DFT results

formula	space group	theory	remark	formation energy per atom [eV/atom]
CoRu5Ta2	P4/mmm, no. 123	DFT (r2SCAN)	-	-0.17
NbMo2N3	P6322	DFT-LDA	doubtful: it includes the strain energy of another functional's geometry	-1.26
K2SBr3Cl3	Fmm2	MS0	-	-0.94
CdSr2Sb2	Cmc21, no. 36	vdW-DF-cx	doubtful: it includes the strain energy of another functional's geometry	-0.92